First-principles data

Q: What does r2SCAN molecular dynamics give for the recoil ejection of Br from the surface of rearranged form of bare monoclinic HfO2(001), then modified (O replaced by 2 Br: 0.9 per nm²) (kick along the outward normal to the Br atom, which has 1 Br-Hf bond to the surface and is outermost, 1.06 nm² cell at 0 K, one trajectory after a recoil of 6.005 eV) (remark: the fragment may still share charge with the slab where its flight was stopped)?
A: The m(Br) within the atomic spheres at t = 14.9 fs is 0.00 μ_B, the m(Br) within the atomic spheres at t = 30.66 fs is 0.00 μ_B, the m(Br) within the atomic spheres at t = 45.26 fs is 0.00 μ_B, the m(Br) within the atomic spheres at t = 63.26 fs is 0.00 μ_B, the m(Br) within the atomic spheres at t = 84.26 fs is 0.00 μ_B and the m(Br) within the atomic spheres at t = 111.26 fs is 0.20 μ_B.